Simulation summary

Crystal	Case	Method	⟨d⟩ of the stretching bonds [angstrom]
alpha-cristobalite SiO₂ (101) surface carrying 4.9 × 10¹⁴ single silanols/cm²	band of the O-H stretch of OH bonded to Hf (the highest in wavenumber of 3 such; one mode per cell) at the reacting site before the step Hf-O-H* + InMe3 → Hf-O-InMe2* + CH4 (earlier: HfCl4 binds at O-H and loses Cl as HCl, then H2O replaces the grafted group's Cl with OH, releasing HCl (three times)), slab model with a cell area of 1.6 nm²	rev-vdW-DF2	0.964